Calculated properties

- IrCo₂NiAl₄ (R3̄m): HISS net spin moment 0.30 μB/atom
- Pb₄Cd₂TeSSe₄ (C2), under biaxial strain of +0.8% in the (100) plane: GW (G0W0 from r2SCAN) calculated lowest direct bandgap 1.062 eV
- MnFe₃N₄ (Pc): M11-L calculated energy gap 0.00 eV
- InGa₃As₃Sb (R3m): DFT-PBEsol volume per atom 25.5 Å³/atom
- Ga₅AlN₂Sb₄ (C2): PET-MAD-S 1.6 (machine-learned potential) heat of formation -0.16 eV/atom
- Pt₅SnSb (P4/mmm), under 6 GPa pressure: DFT-PBEsol D(E) averaged from about 0.2 eV below to about 0.2 eV above E_F 0.416 states/eV per atom
- CH₆N₄O₄ (P2₁/c), under 8 GPa pressure: r2SCAN+D3(BJ) average electron effective mass 3.05 m_e
- LuAlB₂O₆ (R3̄), under biaxial strain of +1.6% in the (0001) plane: MACE-MPA-0 (machine-learned potential) strain-induced change in total energy 6.567 meV per atom, mean in-plane normal stress in the tension-positive convention 6.756 GPa
- C₄F₆ (R3̄m), under biaxial strain of +1% in the (0001) plane: rVV10 softest optical mode frequency at q = 0 (negative if unstable) -44.23 cm⁻¹
- ZnPb₄S₄Se (R3m): DFT-PBEsol volume per atom 24.1 Å³/atom
- YSeCl (Pmmn), lattice fixed to that of YSCl: MGGAC calculated energy gap 2.92 eV
- In₂RuAlO₆ (R3̄), lattice fixed to that of Bi₂RuAlO₆: WC net spin moment 0.10 μB/atom